We ran the study of a defect in DD-RSH-CAM (with r2SCAN+rVV10's lattice and size correction) on a vanadium atom occupying a Ge lattice site in monoclinic GeSSe in P2$_{1}$/c and found that its defect's acceptor level by DD-RSH-CAM, above the valence-band top is 1.23 eV and its defect's deepest level by DD-RSH-CAM, from the nearer band edge is 1.23 eV.
When H in an interstitial position in β-gallium oxide in C2/m is calculated with the study of a defect in DD-RSH-CAM (with r2SCAN's lattice and size correction), the defect's acceptor level by DD-RSH-CAM, above the valence-band top is 5.56 eV, the defect's deepest level by DD-RSH-CAM, from the nearer band edge is 0.17 eV, the interstitial hydrogen's donor level below the conduction-band bottom, by DD-RSH-CAM is 0.17 eV and the formation energy of interstitial H⁺ at the valence-band top, from H2 gas, by DD-RSH-CAM is -3.50 eV.
When a Mg-on-Al antisite defect in rhombohedral Al$_{2}$MgSe$_{4}$ in R$\bar{3}$m is calculated with the study of a defect in DD-RSH-CAM (with r2SCAN+rVV10's lattice and size correction), the defect's acceptor level by DD-RSH-CAM, above the valence-band top is 0.55 eV and the defect's deepest level by DD-RSH-CAM, from the nearer band edge is 0.55 eV.
We ran the study of a defect in DD-RSH-CAM (with r2SCAN+rVV10's lattice and size correction) on H in an interstitial position in monoclinic BiGaIn$_{2}$S$_{6}$ in P2$_{1}$/m and found that its defect's acceptor level by DD-RSH-CAM, above the valence-band top is 2.21 eV, its defect's deepest level by DD-RSH-CAM, from the nearer band edge is 0.81 eV, its interstitial hydrogen's donor level below the conduction-band bottom, by DD-RSH-CAM is 0.81 eV and its formation energy of interstitial H⁺ at the valence-band top, from H2 gas, by DD-RSH-CAM is -0.61 eV.